CsUVO$_6$ (cesium uranium vanadium oxide) (#14) by DFT-HSE06 -> calculated bandgap energy 3.91 eV
MgCdZn$_2$Te$_4$ (magnesium cadmium zinc telluride) (#121) by DFT-HSE06 -> calculated lowest direct bandgap 2.16 eV, calculated energy gap including spin-orbit interaction 1.86 eV
V-Ir-Al compound V$_6$IrAl (#200), (210) facet by DFT-r2SCAN -> specific surface energy 2.87 J/m^2
CsSrI$_3$ (cesium strontium iodide) (#63) by r²SCAN+U ΔSCF, scaled to measurement -> estimated position of the lowest-energy 4f–5d absorption of trivalent cerium 3.19 eV
TbOBr (#129) by the study of doping limits (r²SCAN+rVV10, against HSE06's band edges) -> n-type dopability limit below the conduction-band minimum (CBM) -0.32 eV, VBM-referenced Fermi energy at the hole-doping limit 0.28 eV
SrV$_2$O$_5$ (strontium vanadium oxide) (#59) by DFT-HSE06 -> total magnetic moment per atom 0.00 μ_B/atom
Ba$_{19}$In$_9$N$_9$ (barium indium nitride) (#12) by r²SCAN+rVV10 -> modulus of rigidity (G) 13 GPa, Young's modulus E 33 GPa
Sr-Cd-Al compound SrCdAl$_3$ (#119), (100) facet by DFT-r2SCAN -> work function φ 3.75 eV